DFT results

According to DFT (r2SCAN), neutral antisite niobium on the zirconium sublattice (Nb_{Zr}) in NbZrHf2N4 (Pmm2) (32 atoms per supercell) has a density of states within about 0.4 eV of the Fermi energy of 0.311 states/eV per atom. At the DFT (r2SCAN) level, germanium substituting for tin (Ge_{Sn}) in SnAg3Se3 (R-3) (1 in every 4 substituted) (remark: doubtful: the cells may differ in a second way, such as a distortion that only some of them made, so their differences needn't come from the stated change) shows a density of states within about 0.4 eV of the Fermi energy of 0.216 states/eV per atom.